First-principles data

PET-MAD-S 1.6 (machine-learned potential) gives Ba2CuH6 (space group Cmce) a ΔH_f of -0.40 eV atom⁻¹.
PBE+D3(BJ) gives ZrSSe (space group P3m1) a ΔH_f of -1.52 eV atom⁻¹.
DFT (PBEsol) predicts that Hf₄Zr₃N₇ (space group R-3m) has a ΔH_f of -1.99 eV atom⁻¹.
SevenNet-0 (machine-learned potential) gives YGeSbTe₄ (space group I-4m2) a ΔH_f of -0.49 eV atom⁻¹.
PBE+D3(BJ) predicts that Cd3Sn5O8 (space group P4mm) has a ΔH_f of -1.03 eV atom⁻¹.
MACE-MPA-0 (machine-learned potential) predicts that SnTiFe₂H₂ (space group Amm2) has a ΔH_f of 0.03 eV atom⁻¹.
DFT (PBEsol) predicts that AgBiPCl (space group Pmn2₁) has a ΔH_f of -0.22 eV atom⁻¹.
MACE-MPA-0 (machine-learned potential) gives GeSi₃ (space group R3m) a ΔH_f of 0.01 eV atom⁻¹.
DFT (PBEsol) gives PbAl2SnO6 (space group R32) a ΔH_f of -2.10 eV atom⁻¹.
DFT (PBE) predicts that Li₃SrInTe₄ (space group P-43m) has a ΔH_f of -0.76 eV atom⁻¹.
DFT (PBEsol) predicts that La₃FeAl₂O₉ (space group P4/mmm) has a ΔH_f of -3.12 eV atom⁻¹.
rev-vdW-DF2 predicts that InN (space group P-6m2) has a ΔH_f of 0.52 eV atom⁻¹. In the lab, InN (P63mc) shows a formation enthalpy of -4.8 kcal/mol (298 K).